DFT results

LAK predicts that the neutral V_{Ag} defect in cubic AgPb (Pm-3m) (32-atom cell) has an electronic DOS in a window of about ±0.4 eV centered on the Fermi energy of 0.380 states/eV per atom. GGA-PBE predicts that orthorhombic ordered Zr0.25Ti0.75N (Cmmm) has an electronic DOS in a window of about ±0.4 eV centered on the Fermi energy of 0.420 states/eV per atom.